Simulation summary

Crystal  Space group  System  Theory  Remark  Net spin on the atom (in its Voronoi cell) [electrons]
HfZrO4  Pc  Al on Hf's site next to W on Hf's site, polar orthorhombic phase, Hf and Zr in alternate (001) planes, charge 0, spin 1/2, about C1 symmetry, nucleus: W with 7 O at 1.89 to 2.29 Å, part of the defect and with the most spin  r2SCAN on HSE06 geometries  -  0.732
monoclinic HfO2  -  copper-silicon pair (Cu_i–Si_Hf), charge 0, spin 1/2, about C1 symmetry, nucleus: Si with 3 O at 1.64 to 1.67 Å, 1 Cu at 2.16 Å and 1 Hf at 2.85 Å, part of the defect, 2.16 Å from the atom with the most spin  DD-PBE0 on HSE06 geometries  -  0.289
4H-SiC  -  oxygen-silicon pair (O_i–Si_C), 4H polytype, charge +1, spin 1/2, on the quasi-cubic site of C, about C1 symmetry, nucleus: Si with 1 O at 1.65 Å and 3 C at 1.85 to 1.86 Å, 2.79 Å from the atom with the most spin  r2SCAN on HSE06 geometries  this charge is never the stable one  0.022
Si  -  interstitial cobalt, charge 0, spin 1/2, about D3d symmetry, nucleus: Si with 4 Si at 2.36 to 2.37 Å, 3.52 Å from the atom with the most spin, mean of 2 alike  DD-PBE0 on HSE06 geometries  not HSE06's ground state  0.002